Calculated properties

We ran r2SCAN+rVV10 on Ge0.31Se0.57S0.12 glass (remark: a learned potential made the glass) and found that its ion-clamped dielectric constant is 5.92 and its static permittivity ε_s is 7.99.
When Sn0.15Ge0.5S0.35 glass is calculated with r2SCAN+rVV10 (remark: a learned potential made the glass), the harmonic specific heat at 100 K is 0.236 J/g·K, the harmonic specific heat at 150 K is 0.296 J/g·K, the harmonic specific heat at 200 K is 0.327 J/g·K, the harmonic specific heat at 250 K is 0.345 J/g·K, the harmonic specific heat at 300 K is 0.355 J/g·K and the harmonic specific heat at 400 K is 0.366 J/g·K.
When amorphous Si53B25Sr22 oxynitride with 42% N is calculated with r2SCAN+rVV10 (remark: a learned potential made the glass), the ion-clamped dielectric constant is 2.98 and the static permittivity ε_s is 7.79.
We ran r2SCAN on glassy Ta0.51Ni0.49 (remark: a learned potential made the glass) and found that its mass density is 13.9 g/cc.